Within r²SCAN, rhombohedral SrTcF$_{6}$ (strontium technetium fluoride) (R$\bar{3}$m, #166) is found to have a Tc NQCC (absolute value) of 9.84 MHz, a highest Tc NQR frequency of 1.64 MHz, an electric field gradient V$_{zz}$ at F of 10.3 ×10²¹ V/m² and an electric field gradient asymmetry η at the fluorine nucleus of 0.43.
Within r²SCAN, tetragonal Hf$_{2}$PdSb$_{3}$ (hafnium palladium antimonide) (P$\bar{4}$m2, #115) is found to have a Pd NQCC (absolute value) of 145 MHz and a highest Pd NQR frequency of 43.6 MHz.
orthorhombic Sr$_{2}$BiInS$_{5}$ (strontium bismuth indium sulfide) (Cmc2$_{1}$, #36) was studied in r²SCAN+rVV10, where its In NQCC (absolute value) equals 192 MHz and its highest In NQR frequency equals 30.4 MHz.
monoclinic CsKSiSe$_{2}$S (C2/m, #12) was studied in r²SCAN+rVV10, where its K NQCC (absolute value) equals 1.20 MHz, its highest K NQR frequency equals 0.617 MHz, its electric field gradient V$_{zz}$ at Si equals -2.89 ×10²¹ V/m², its electric field gradient asymmetry η at the silicon nucleus equals 0.84, its electric field gradient V$_{zz}$ at S equals -12.1 ×10²¹ V/m² and its electric field gradient asymmetry η at the sulfur nucleus equals 0.58.
Within r²SCAN+rVV10, orthorhombic SrLaPd intermetallic (Cmcm, #63) is found to have a La NQCC (absolute value) of 41.7 MHz, a highest La NQR frequency of 8.93 MHz, an electric field gradient V$_{zz}$ at Pd of -8.77 ×10²¹ V/m², an electric field gradient asymmetry η at the palladium nucleus of 0.72, a Pd NQCC (absolute value) of 140 MHz and a highest Pd NQR frequency of 38.8 MHz.
orthorhombic BiCrO$_{3}$ (bismuth chromium oxide) (Pnma, #62) was studied in r²SCAN+U, where its Cr NQCC (absolute value) equals 0.845 MHz and its highest Cr NQR frequency equals 0.433 MHz.
monoclinic C$_{14}$H$_{10}$Br$_{2}$CoN$_{2}$S$_{2}$ (P2/c, #13) was studied in r²SCAN+rVV10, where its Co NQCC (absolute value) equals 69.7 MHz, its highest Co NQR frequency equals 14.5 MHz, its electric field gradient V$_{zz}$ at S equals 16.1 ×10²¹ V/m², its electric field gradient asymmetry η at the sulfur nucleus equals 0.53, its S NQCC (absolute value) equals 27.0 MHz and its highest S NQR frequency equals 14.1 MHz.
Sn2SbAs (R3m) was studied in r²SCAN+rVV10, where its As NQCC (absolute value) equals 12.7 MHz and its highest As NQR frequency equals 6.34 MHz.
Ba2LaInSe5 (Cmc21) was studied in r²SCAN+rVV10, where its In NQCC (absolute value) equals 171 MHz and its highest In NQR frequency equals 26.5 MHz.
CsLaW2O8 (C2/c) was studied in r²SCAN, where its La NQCC (absolute value) equals 41.8 MHz, its highest La NQR frequency equals 8.47 MHz, its electric field gradient V$_{zz}$ at W equals 33.0 ×10²¹ V/m² and its electric field gradient asymmetry η at the tungsten nucleus equals 0.62.
orthorhombic Na$_{2}$TiVO$_{5}$ (sodium titanium vanadium oxide) (Cmc2$_{1}$, #36) was studied in r²SCAN+U, where its V NQCC (absolute value) equals 5.33 MHz and its highest V NQR frequency equals 1.13 MHz.
Cs4Ca3PuCl12 (Im-3m) was studied in r²SCAN+U, where its Ca NQCC (absolute value) equals 0.896 MHz and its highest Ca NQR frequency equals 0.192 MHz.